Calculations on AgNi2TeO6 (space group P1, No. 1) with r²SCAN+U yield an effective density of valence states at 300 K of 5.1e+19 per cm³, a distance to the next valence band of its spin of 0.47 eV and a distance to the valence top of the other spin of 0.25 eV.

Calculations on Zn3MnCr8Te16 (space group R3m, No. 160) with r²SCAN+rVV10 yield an energy of formation of -0.48 eV/atom.

Calculations on K2SrCu(NO2)6 (space group Fmmm, No. 69) with r²SCAN+U yield a field gradient Vzz (K) of -0.52 ×10²¹ V/m², a field gradient's asymmetry (K) of 0.64, a quadrupole coupling size (K) of 0.763 MHz, a highest NQR line (K) of 0.407 MHz, a field gradient Vzz (Sr) of -2.61 ×10²¹ V/m² and a field gradient's asymmetry (Sr) of 0.24.

Calculations on SrMoO4 (space group Cmcm, No. 63) with DFT-r2SCAN yield a bulk over shear modulus of 2.54, a longitudinal sound speed of 4.23 km/s, a transverse sound speed of 2.15 km/s, a mean sound speed of 2.41 km/s, a Debye temperature of 281 K and a minimum lattice thermal conductivity of 0.73 W/(m K). Experimentally, SrMoO4 (I41/a) has a longitudinal speed of sound of 5.079 km/s (Hill average from single-crystal elastic constants, ultrasonic pulse) and a transverse speed of sound of 2.83 km/s (298 K, Hill average from single-crystal elastic constants, ultrasonic pulse). Experimentally, SrMoO4 (scheelite, I41/a) has a Debye temperature of 252 K (from elastic constants).